* alpha-aluminum(III) oxide (R-3c), Pd substitutional on Al (PdAl), charge 0, spin 1/2, about C1 symmetry, nucleus: Al with 6 O at 1.85 to 1.98 Å, 2.81 Å from the atom with the most spin: DD-PBE0 on HSE06 geometries e²qQ/h of ²⁷Al 1.60 MHz, Voronoi spin population of the atom -0.002 electrons
* aluminium nitride, K substitutional on Al (KAl), charge +1, spin 3/2, about C3v symmetry, nucleus: Al with 4 N at 1.86 to 1.91 Å, 1.91 Å from the atom with the most spin, mean of 3 alike: r2SCAN on HSE06 geometries (remark: a state with opposed spins is lower; the ground state is unsure) e²qQ/h of ²⁷Al 6.42 MHz, Voronoi spin population of the atom -0.001 electrons